Task: estimate the r²SCAN result for vacancy-mediated migration of sodium in Al3Ti [I4/mmm] (on Al's site, paired with a vacancy of Al) (remark: not checked against measurements; the host rearranges differently round the pair and the lone vacancy).
Answer: solute–vacancy binding energy (positive = attractive) 0.04 eV

Task: estimate the optB86b-vdW on r2SCAN geometries result for vacancy-mediated migration of manganese in AlRu [Pm-3m] (on Al's site, paired with a vacancy of Al) (remark: not checked against measurements; the vacancy wasn't relaxed in its final electronic state).
Answer: solute–vacancy binding energy (positive = attractive) -0.05 eV

Q: What does optB86b-vdW on r2SCAN geometries give for Co migration by the vacancy mechanism in Mo2N [I41/amd] (on Mo's site, paired with a vacancy of Mo) (remark: not checked against measurements; the host's order may not be its lowest; the perfect host can distort, which makes this less sure; may not be converged with the cell's size)?
A: The solute–vacancy binding energy (positive = attractive) is -0.07 eV.

Q: What does optB86b-vdW on r2SCAN geometries give for In migration by the vacancy mechanism in CuAl2 [I4/mcm] (on Al's site, paired with a vacancy of Al) (remark: not checked against measurements)?
A: The solute–vacancy binding energy (positive = attractive) is 0.34 eV.

Task: estimate the RPBE on r2SCAN geometries result for vacancy-mediated migration of silver in NiSi [Pnma] (on Si's site, paired with a vacancy of Si, axes b < a < c) (remark: not checked against measurements).
Answer: solute–vacancy binding energy (positive = attractive) -0.09 eV

Task: estimate the r²SCAN result for Co migration by the vacancy mechanism in NiAl [Pm-3m] (on Ni's site, paired with a vacancy of Ni) (remark: not checked against measurements).
Answer: solute–vacancy binding energy (positive = attractive) 0.02 eV

Q: What does r²SCAN give for Pt migration by the vacancy mechanism in TaSi2 [P6222] (on Si's site, paired with a vacancy of Si) (remark: not checked against measurements)?
A: The solute–vacancy binding energy (positive = attractive) is 0.14 eV.

Q: What does r²SCAN give for vacancy-mediated migration of nickel in TaC [Fm-3m] (on Ta's site, paired with a vacancy of Ta) (remark: not checked against measurements)?
A: The solute–vacancy binding energy (positive = attractive) is 0.12 eV.

Q: What does PBEsol on r2SCAN geometries give for Cu migration by the vacancy mechanism in MoC [P-6m2] (on Mo's site, paired with a vacancy of Mo) (remark: not checked against measurements)?
A: The solute–vacancy binding energy (positive = attractive) is 0.49 eV.

Q: What does PBEsol on r2SCAN geometries give for vacancy-mediated migration of ruthenium in HfN [Fm-3m] (on Hf's site, paired with a vacancy of Hf) (remark: not checked against measurements)?
A: The solute–vacancy binding energy (positive = attractive) is 0.00 eV.

Q: What does RPBE on r2SCAN geometries give for vacancy-mediated migration of ruthenium in ZrN [Fm-3m] (on N's site, paired with a vacancy of N) (remark: not checked against measurements)?
A: The solute–vacancy binding energy (positive = attractive) is 0.01 eV.